DFT results

intermetallic Rh3Al(0001) surface in P63/mmc, hexagonal, 6.5 Å thick film by BLYP (remark: doubtful: it includes the strain energy of another functional's geometry) → surface energy 1.22 J/m2
RuO2 in Pa-3, (110) surface, 3.4 Å film by r2SCAN meta-GGA (remark: doubtful: it includes the strain energy of another functional's geometry) → surface energy 1.63 J/m2
Ta2As3P in Cm, (010) surface, 6.7 Å film by r2SCAN meta-GGA (remark: doubtful: it includes the strain energy of another functional's geometry) → surface energy 1.80 J/m2
cobalt antimonide (Co2Sb) in P4/nmm, tetragonal, (100) slab, 5.6 Å thick film by DFT (PBEsol) → surface energy 1.54 J/m2